Cu5WSi4 (P4/mmm) was studied in PBEsol, where its formation energy equals 0.22 eV atom⁻¹.
Nb2PtNi (P2_1/m) was studied in PET-OMat-S (machine-learned potential), where its formation energy equals -0.39 eV atom⁻¹.
Within PBEsol, Cd4ZnS5 (I-4m2) is found to have a formation energy of -0.65 eV atom⁻¹.
Within HSE06, Rh3Te2 (R32) (remark: doubtful: it includes the strain energy of another functional's geometry) is found to have a formation energy of -0.43 eV atom⁻¹.
Within r2SCAN, RuPN (P2_1/c) (remark: doubtful) is found to have a formation energy of -0.19 eV atom⁻¹.
Mg2Y2Rh4SnSi3 (C2/m) was studied in PBEsol, where its formation energy equals -0.83 eV atom⁻¹.
V3Ta2Al (P4/mmm) was studied in AM05, where its formation energy equals -0.07 eV atom⁻¹.
Within MACE-MPA-0 (machine-learned potential), Sb2O5 (C2/c) is found to have a formation energy of -1.44 eV atom⁻¹. In the lab, Sb2O5 (C2/c) shows a formation enthalpy of -234 kcal/mol, or -1.45 eV/atom (298 K).
C16Cl8N2 (P-1) was studied in optB86b-vdW (remark: doubtful: it includes the strain energy of another functional's geometry), where its formation energy equals 0.08 eV atom⁻¹.
AuZn2Ag (P4/mmm) was studied in HSE06 (remark: doubtful: it includes the strain energy of another functional's geometry), where its formation energy equals -0.16 eV atom⁻¹.
Within r2SCAN, Sr2ZnH6 (P-3m1) is found to have a formation energy of -0.44 eV atom⁻¹.
Within SevenNet-l3i5 (machine-learned potential), CuPdSn6 (R-3) is found to have a formation energy of -0.08 eV atom⁻¹.
Ag8Sn (I4/mmm) was studied in vdW-DF2, where its formation energy equals 0.03 eV atom⁻¹.
Sr4PSbICl (P1) was studied in r2SCAN, where its formation energy equals -1.72 eV atom⁻¹.
Within r2SCAN, AgCuHgSnSe4 (Ama2) is found to have a formation energy of -0.26 eV atom⁻¹.
Pb3CdTe4 (P-43m) was studied in PBEsol, where its formation energy equals -0.13 eV atom⁻¹.
Within PBEsol, HgSbTe2 (Amm2) is found to have a formation energy of -0.04 eV atom⁻¹.
InGa3P2As2 (R3m) was studied in r²SCAN-L (remark: doubtful: it includes the strain energy of another functional's geometry), where its formation energy equals -0.38 eV atom⁻¹.
Within BEEF-vdW, Mn2Pd8Ga (C2/m) (remark: not the ground state; doubtful: it includes the strain energy of another functional's geometry) is found to have a formation energy of -0.27 eV atom⁻¹.
Within MACE-MPA-0 (machine-learned potential), MnZn4Cd2 (I4/mmm) (remark: not the ground state) is found to have a formation energy of 0.09 eV atom⁻¹.
Within revTPSS, BaSb4O6 (P4/mmm) (remark: doubtful: it includes the strain energy of another functional's geometry) is found to have a formation energy of -1.37 eV atom⁻¹.
Hf2TaSi2Ge (Cmmm) was studied in optB88-vdW (remark: doubtful: it includes the strain energy of another functional's geometry), where its formation energy equals -0.30 eV atom⁻¹.
Zr4Cr3C2N5 (R3m) was studied in rMS-RPBEl (remark: doubtful: it includes the strain energy of another functional's geometry), where its formation energy equals -0.88 eV atom⁻¹.
Zn2InPN4 (I-4) was studied in MACE-MPA-0 (machine-learned potential), where its formation energy equals -0.28 eV atom⁻¹.
Within PBEsol, BeCd3TeS3 (Amm2) is found to have a formation energy of -0.59 eV atom⁻¹.
Ga4AlN2Sb3 (R3m) was studied in PBEsol, where its formation energy equals 0.10 eV atom⁻¹.
Within PBEsol, Al5N2PAs2 (R3m) is found to have a formation energy of -0.51 eV atom⁻¹.
Rh7Zn (Fm-3m) was studied in N12, where its formation energy equals -0.09 eV atom⁻¹.
BaBF5 (Pmn2_1) was studied in PBEsol, where its formation energy equals -3.41 eV atom⁻¹.
Within MS2, AlGaB4 (Immm) (remark: doubtful: it includes the strain energy of another functional's geometry) is found to have a formation energy of 0.15 eV atom⁻¹.
Within WC, InAlB2Sb4 (I-42m) (remark: doubtful: it includes the strain energy of another functional's geometry) is found to have a formation energy of 0.34 eV atom⁻¹.
Within rSCAN, RbKNaAs (P6_3mc) is found to have a formation energy of -0.45 eV atom⁻¹.